Experimentally, CdSe (F-43m) has a band gap of 1.7 eV (sphalerite, 300 K, direct). With GGA-PBEsol, we obtain for zinc-blende cadmium selenide a computed lowest direct bandgap of 0.475 eV.

With GGA-PBE, we obtain for TaNbCo4 in F-43m (-0.8% uniaxial strain along [001]) a net spin moment of 0.16 μ_B/atom.

With MACE-MPA-0 (machine-learned potential), we obtain for AuIn$_{2}$Sn$_{2}$ in Aea2, #41 (biaxial ε$_{∥}$ = +4.5%, (001) plane) an energy relative to the unstrained structure of 12.72 meV/atom and an average in-plane normal stress (+ tensile, − compressive) of 1.669 GPa.

With PET-OMat-S (machine-learned potential), we obtain for MoFeB$_{8}$ in C2/m, #12 a lowest q = 0 optical phonon frequency ν$_{opt}$ (minus sign if imaginary) of 204.1 1/cm.